DFT results

| Compound | Symmetry | Method | Remark | Bulk modulus B_0 [GPa] |
|---|---|---|---|---|
| TiAuAl | Cmcm | r2SCAN meta-GGA | - | 144 |
| strontium magnesium selenide SrMgSe₂ | R-3m, #166 | PET-MAD-S 1.6 (machine-learned potential) | - | 55 |
| scandium titanium nitride Sc₅Ti₃N₈ | R-3m, #166 | MACE-MPA-0 (machine-learned potential) | - | 225 |
| Sr₂VInAl₂S₈ | P-42m, #111 | PET-OMat-S (machine-learned potential) | - | 31 |
| LaPtSbO₆ | P312, #149 | MACE-MPA-0+D3(BJ) (machine-learned potential) | - | 134 |
| Sb3Te2Se2 | C2/m | DFT-LDA | - | 38 |
| MnFe5Ni6 | P4/mmm | DFT (PBEsol) | - | 205 |
| Zr₂Nb₂CN | P4mm, #99 | HSE12+SOC | - | 205 |
| Cd₅Hg₇S₁₀Se₂ | Pm, #6 | PET-OMAD-S (machine-learned potential) | - | 58 |
| La2FeZnC | P4/mmm | MACE-MPA-0 (machine-learned potential) | - | 75 |
| Ca-Ag-Cu-Ni compound CaAgCu₂Ni₂ | Imm2, #44 | DFT (PBEsol) | - | 121 |
| Sr-Pd-In compound SrPd₄In₆ | I-42m, #121 | DFT (PBEsol) | - | 87 |
| Ti4Pt2Si3Ge | Amm2 | PET-MAD-S 1.6 (machine-learned potential) | - | 151 |
| Cd₆Te₅Se | I222, #23 | bond-order (force field) | doubtful: it relaxed to a cell whose proportions differ from the given one's by over 8% | 44 |
| Rh-Cu-Zn compound Rh₂Cu₂Zn₃ | R-3m, #166 | HSE03 | - | 144 |
| hafnium zirconium nitride HfZr₄N | P-1, #2 | DFT (PBEsol) | doubtful: it relaxed to a cell whose proportions differ from the given one's by over 8% | 123 |
| NbV5C4 | P4/m | PET-MAD-S 1.6 (machine-learned potential) | - | 262 |
| Hf₃TiN₄Se₂ | Cm, #8 | PET-OMat-S (machine-learned potential) | - | 145 |
| francium potassium niobium oxide FrK₂NbO₄ | I-42m, #121 | DFT (PBEsol) | - | 32 |
| Hg4ZnSe4Te | Imm2 | PET-OMAD-S (machine-learned potential) | - | 50 |
| Ti3TaIn2 | P4/mmm | DFT (PBEsol) | - | 119 |
| zirconium cobalt silicide ZrCoSi | P2₁/m, #11 | MACE-MPA-0 (machine-learned potential) | - | 174 |
| Nb-Ni-Zn compound NbNi₂Zn₃ | P4/mmm, #123 | DFT (PBEsol) | - | 167 |
| La-Pt-Cu compound La₄PtCu₃ | Pmm2, #25 | r2SCAN meta-GGA | - | 57 |